Within PBEsol, SrIn₅ (Cmmm) is found to have an energy of formation of -0.24 eV per atom.